{"formula": "Ca₂Cr₂O₅", "sg": "P4/mmm", "xc": "MACE-MPA-0 (machine-learned potential)", "remark": "not the ground state", "volume per atom [Å3/atom]": 12.4}